Task: estimate the HSE06 result for the (11-20) facet of Ba-Pd-In-Ga compound BaPdInGa (R3m) (8.9 Å film) (remark: doubtful: it includes the strain energy of another functional's geometry).
Answer: surface energy σ 0.62 J m-2

Q: What does r²SCAN give for the (010) surface of SrN (C2/m) (9.3 Å film)?
A: The surface energy σ is 0.84 J m-2.

Q: What does r2SCAN+SOC give for the (101) facet of Sr-Cu compound Sr2Cu (I4/mcm) (7.7 Å film) (remark: doubtful: it includes the strain energy of another functional's geometry)?
A: The surface energy σ is 0.43 J m-2.

Q: What does HSE06 give for the (100) facet of Lu-Au compound LuAu3 (Pmmn) (4.9 Å film) (remark: doubtful: it includes the strain energy of another functional's geometry)?
A: The surface energy σ is 0.87 J m-2.

Task: estimate the HSE12 result for the (100) surface of BeZn2Te3 (Imm2) (6.3 Å film) (remark: doubtful: it includes the strain energy of another functional's geometry).
Answer: surface energy σ 0.34 J m-2

Task: estimate the PET-MAD-S 1.6 (machine-learned potential) result for the (010) surface of La6Te3SeS2 (C2/m) (19.3 Å film).
Answer: surface energy σ 0.97 J m-2

Task: estimate the r2SCAN+rVV10 result for the (110) facet of Sn5SSe4 (I4/mmm) (11.8 Å film).
Answer: surface energy σ 0.19 J m-2

Q: What does PBEsol give for the (001) facet of sodium thorium silver selenide (Na2ThAg2Se4) (C2/m) (13.9 Å film)?
A: The surface energy σ is 0.19 J m-2.